Computed values

Compound  System  Theory  Remark  Result
Si(001)-2×1 with adsorbed H on all spectator sites  band of the umbrella of CH3 bonded to Ge (one mode per cell) at the reacting site after the step SiH3CH3(g) → SiH3* + CH3* (at neighbouring atoms of two dimers in one row (bare Ge and bare Ge)), 2.4 nm² cell  rev-vdW-DF2  not checked against measurements; the product may have lower forms  per-cell infrared absorption intensity for light polarized normal to the surface 1.0 km/mol
α-cristobalite SiO2(101) with 4.9 single silanols per nm²  band of the torsion of OH bonded to Si (the higher in wavenumber of 2 such; one mode per cell) at the reacting site after the step O-H* + SiPh(OMe)3 → O-SiPh(OMe)2* + MeOH, 1.6 nm² cell  PBEsol  not checked against measurements; the product may have lower forms; rough, from few k-points  IIR per cell (in-plane, x + y) 25 km/mol